PBEsol+SOC predicts that half-Heusler MgPtSn has a density of states N(E) averaged over approximately EF ± 0.2 eV of 0.436 states/eV per atom, a mean Fermi velocity ⟨vF⟩ of 9.123 10⁵ m/s, a VRH shear modulus G of 35.02 GPa, a polycrystalline Young's modulus (Hill) of 94.29 GPa, an elastic stiffness coefficient c11 of 146.4 GPa and an elastic stiffness coefficient c12 of 79.87 GPa.
WC predicts that the Ca-Sc-Pt compound CaSc2Pt3 [P4/mmm] has a density of states N(E) averaged over approximately EF ± 0.2 eV of 0.550 states/eV per atom.
r2SCAN+D3(BJ)-ATM gives the Ti-Cu-Ga compound TiCuGa2 [P4/mmm] a density of states N(E) averaged over approximately EF ± 0.2 eV of 0.386 states/eV per atom and a mean Fermi velocity ⟨vF⟩ of 5.174 10⁵ m/s.
r2SCAN+rVV10 gives GeNi2PdPtSi [P4mm] a density of states N(E) averaged over approximately EF ± 0.2 eV of 0.162 states/eV per atom.
GGA-PBEsol gives the Zr-V-Mo compound ZrVMo [P3m1] (at the lattice parameters of ZrNbMo) a density of states N(E) averaged over approximately EF ± 0.2 eV of 1.339 states/eV per atom, a mean Fermi velocity ⟨vF⟩ of 2.755 10⁵ m/s, a ħω_p (directional average) of 4.520 eV, an intraband plasma frequency ωp (E ∥ ab) of 4.060 eV, a bare c-axis plasma frequency ωp,c of 5.321 eV and a ρ0λ averaged over transport directions of 8.438 10⁻¹⁶ Ω m².
OFR2 gives Ge2HfSi4Ta2 [C222] a density of states N(E) averaged over approximately EF ± 0.2 eV of 0.212 states/eV per atom.
MS0 predicts that the strontium magnesium zinc germanide SrMgZn2Ge2 [P-3m1] has a density of states N(E) averaged over approximately EF ± 0.2 eV of 0.169 states/eV per atom.
LAK predicts that TaZr2TiN2 [Amm2] has a density of states N(E) averaged over approximately EF ± 0.2 eV of 0.410 states/eV per atom.
WC predicts that the Cu-In compound Cu3In2 [P-3m1] has a density of states N(E) averaged over approximately EF ± 0.2 eV of 0.243 states/eV per atom.
GGA-PBEsol gives C2Ge3Sn [Cm] (external pressure of 4 GPa) (remark: doubtful) a density of states N(E) averaged over approximately EF ± 0.2 eV of 0.286 states/eV per atom.
HSEsol predicts that the Ta-Ir compound Ta2Ir [I4/mcm] has a density of states N(E) averaged over approximately EF ± 0.2 eV of 0.732 states/eV per atom.
GGA-PBEsol gives the In-Sn-Cu compound InSnCu4 [F-43m] (at the lattice parameters of InNbCu4) a density of states N(E) averaged over approximately EF ± 0.2 eV of 0.232 states/eV per atom.
r2SCAN+rVV10 gives the Pt-Ni-Cu-Al compound PtNiCuAl3 [P4mm] a density of states N(E) averaged over approximately EF ± 0.2 eV of 0.284 states/eV per atom, a ħω_p (directional average) of 6.319 eV, an intraband plasma frequency ωp (E ∥ ab) of 6.848 eV, a ρ0λ averaged over transport directions of 10.80 10⁻¹⁶ Ω m², an in-plane ρλ product of 9.487 10⁻¹⁶ Ω m² and a ρλ along the c-axis of 14.96 10⁻¹⁶ Ω m².
GGA-PBEsol gives AsCuFSr [P4/nmm] (applied [100]–[001] shear of +1.12%) a density of states N(E) averaged over approximately EF ± 0.2 eV of 0.364 states/eV per atom, a total energy per atom referenced to zero strain of 0.284 meV atom⁻¹ and a shear stress component of 0.463 GPa.
MVS predicts that the Ti-Fe-Co-Au compound TiFe2Co2Au [Imm2] (+1% (001) biaxial strain) (remark: doubtful) has a density of states N(E) averaged over approximately EF ± 0.2 eV of 0.623 states/eV per atom, a near-EF spin polarization of -33.23 % and a maximum atom-resolved spin moment of 2.811 μB.
GGA-PBEsol predicts that the chromium molybdenum vanadium nitride Cr2MoVN4 [P3m1] (+2.4% (0001) biaxial strain) has a density of states N(E) averaged over approximately EF ± 0.2 eV of 0.565 states/eV per atom, a total energy per atom referenced to zero strain of 21.51 meV atom⁻¹ and a half-trace of the in-plane stress tensor (compression negative) of 16.19 GPa.
r²SCAN gives the Ni-Ga-Sn compound NiGaSn [F-43m] a density of states N(E) averaged over approximately EF ± 0.2 eV of 0.319 states/eV per atom, a mean Fermi velocity ⟨vF⟩ of 10.28 10⁵ m/s, a ħω_p (directional average) of 7.343 eV and a ρ0λ averaged over transport directions of 9.882 10⁻¹⁶ Ω m².
rVV10 predicts that BNbSe [R-3m] has a density of states N(E) averaged over approximately EF ± 0.2 eV of 0.247 states/eV per atom, a VRH shear modulus G of 47.16 GPa, a polycrystalline Young's modulus (Hill) of 117.1 GPa, an elastic stiffness coefficient c11 of 256.5 GPa, an elastic stiffness coefficient c12 of 58.38 GPa and an elastic stiffness coefficient c13 of 21.56 GPa.
GGA-PBEsol predicts that the Ta-Co-Ga compound TaCo2Ga [Fm-3m] has a density of states N(E) averaged over approximately EF ± 0.2 eV of 0.435 states/eV per atom, a mean Fermi velocity ⟨vF⟩ of 2.854 10⁵ m/s, a near-EF spin polarization of 9.85 % and a maximum atom-resolved spin moment of 0.994 μB.
GFN1-xTB (tight binding) gives TiS [P-6m2] (+0.75% shear strain between [1-100] and [0001]) a density of states N(E) averaged over approximately EF ± 0.2 eV of 2.170 states/eV per atom, a mean Fermi velocity ⟨vF⟩ of 0.591 10⁵ m/s, a total energy per atom referenced to zero strain of 0.167 meV atom⁻¹ and a shear stress component of 0.358 GPa.
HSE gives the Ti-Mo compound TiMo2 [Cmme] a density of states N(E) averaged over approximately EF ± 0.2 eV of 0.866 states/eV per atom.
HSE12 predicts that Hf2Se4Te2Zr [P3m1] (external pressure of 3 GPa) has a density of states N(E) averaged over approximately EF ± 0.2 eV of 0.081 states/eV per atom.
MS-PBEl gives S2SeSiY4 [P2/m] a density of states N(E) averaged over approximately EF ± 0.2 eV of 0.324 states/eV per atom.
HSE gives the niobium oxide NbO [R-3m] (at the lattice parameters of VO) a density of states N(E) averaged over approximately EF ± 0.2 eV of 0.302 states/eV per atom and a mean Fermi velocity ⟨vF⟩ of 10.77 10⁵ m/s.
GGA-PBEsol gives TiTaN2 [Pmmn] (on the lattice of TiMoN2) a density of states N(E) averaged over approximately EF ± 0.2 eV of 0.352 states/eV per atom.
HSE gives Cr2Zn [I4/mmm] (remark: not the ground state; doubtful) a density of states N(E) averaged over approximately EF ± 0.2 eV of 0.391 states/eV per atom and a mean Fermi velocity ⟨vF⟩ of 3.579 10⁵ m/s.
HSE predicts that the molybdenum vanadium silicide Mo2VSi6 [C222] (at the lattice parameters of Ti2VSi6) has a density of states N(E) averaged over approximately EF ± 0.2 eV of 0.244 states/eV per atom.
OFR2 gives the Mg-Cu-In compound MgCu6In [P-6m2] a density of states N(E) averaged over approximately EF ± 0.2 eV of 0.318 states/eV per atom.
r2SCAN+SOC predicts that W3Rh5 [Amm2] (remark: doubtful: the average over energy may be far from the value at the Fermi level itself, and can even change the other way) has a density of states N(E) averaged over approximately EF ± 0.2 eV of 0.782 states/eV per atom.
r2SCAN+D3(BJ) predicts that NiTe [R-3m] (-1% uniaxial strain along [1-100]) has a density of states N(E) averaged over approximately EF ± 0.2 eV of 0.653 states/eV per atom, a mean Fermi velocity ⟨vF⟩ of 5.190 10⁵ m/s, a total energy per atom referenced to zero strain of 0.495 meV atom⁻¹ and a longitudinal stress in uniaxial tension (+) or compression (−) of -0.792 GPa.
DFT-LDA gives NiCuSn [I4/mmm] a density of states N(E) averaged over approximately EF ± 0.2 eV of 0.397 states/eV per atom.
r²SCAN predicts that Mo2CuNi [Pmm2] has a density of states N(E) averaged over approximately EF ± 0.2 eV of 0.739 states/eV per atom, a mean Fermi velocity ⟨vF⟩ of 3.203 10⁵ m/s, a ħω_p (directional average) of 4.860 eV and a ρ0λ averaged over transport directions of 9.935 10⁻¹⁶ Ω m².